{"formula": "Gd3AlO6", "sg": "Cmc2_1", "xc": "r2SCAN meta-GGA", "linear pressure coefficient of Eg [meV/GPa]": 15.1, "calculated dE_g/d ln V [eV]": -2.20, "relative change in magnetic moment per unit volumetric strain, (dM/M)/(dV/V)": 0.02, "bulk modulus of elasticity [GPa]": 146}
{"formula": "CsNdS2", "sg": "R-3m", "xc": "r2SCAN+rVV10", "energy separation ΔE to the next valence band [eV]": 0.00}
{"formula": "LaPdAuSn2", "sg": "P21/m", "xc": "r2SCAN meta-GGA", "5d orbital population per La atom (occupied states)": 2.0, "lanthanum 5d band centre (filled states only, Fermi level at zero) [eV]": -2.26, "4f orbital population per La atom (occupied states)": 0.2, "lanthanum 4f band centre (filled states only, Fermi level at zero) [eV]": -1.68, "4d orbital population per Pd atom (occupied states)": 9.3, "palladium 4d band centre (filled states only, Fermi level at zero) [eV]": -3.23}
{"formula": "ordered Ba0.5Sr0.5Pd2Sn", "sg": "P-6m2", "xc": "r2SCAN meta-GGA", "unscreened plasma frequency [eV]": 5.54, "root mean square (RMS) electron velocity on the Fermi surface [×10⁵ m/s]": 7.42, "ρ0 × λ [×10⁻¹⁶ Ω m²]": 13.0, "minimum unscreened plasma frequency [eV]": 1.49, "highest plasma frequency ωp in any direction [eV]": 6.70, "resistivity–mean free path product along the best axis [×10⁻¹⁶ Ω m²]": 9.02}